DFT results

r2SCAN+rVV10 gives K4ZnSe3 (110) (P21/m) a γ_surf of 0.32 J/m^2.
DFT (r2SCAN) predicts that the (111) surface of Ti3TaOs5Ge (P21/m) has a γ_surf of 2.85 J/m^2.
DFT (r2SCAN) gives Ti8Ga2C4Sb3 (0001) (R3m) a γ_surf of 0.05 J/m^2.
DFT (r2SCAN) predicts that TaNi (110) (Pmma) has a γ_surf of 2.62 J/m^2.
DFT (r2SCAN) predicts that the (011) surface of RbNaGe2O5 (P21/c) has a γ_surf of 0.51 J/m^2.
DFT (r2SCAN) predicts that the (0001) surface of CsLiB2C14 (P-6m2) has a γ_surf of 0.33 J/m^2.
DFT (r2SCAN) gives the (310) surface of Mg3Zn5Pt4O16 (Cmm2) (remark: may be polar) a γ_surf of 1.69 J/m^2.
DFT (r2SCAN) gives the (100) surface of Li6TlSn8Br24 (C2) a γ_surf of 0.05 J/m^2.
DFT (r2SCAN) predicts that KZr14S12 (001) (Cmmm) has a γ_surf of 0.27 J/m^2.
DFT (r2SCAN) gives Ca2GaSi3 (011) (Imm2) a γ_surf of 0.75 J/m^2.
DFT (r2SCAN) predicts that the (101) surface of Zr3Ni4Sn3 (I-4m2) (no spin) has a γ_surf of 1.79 J/m^2.
DFT (r2SCAN) gives Co5Al3 (110) (Cmmm) a γ_surf of 2.55 J/m^2.
DFT (r2SCAN) predicts that Ti6Ru7Be (11-20) (R-3) has a γ_surf of 2.83 J/m^2.
DFT (r2SCAN) predicts that PtMo2N3 (10-12) (P-6m2) has a γ_surf of 2.49 J/m^2.
DFT (r2SCAN) gives the (510) surface of Be2GaSi2N5 (C2221) a γ_surf of 2.61 J/m^2.
DFT (r2SCAN) gives Cs3KSn4P4 (11-20) (P63mc) a γ_surf of 0.39 J/m^2.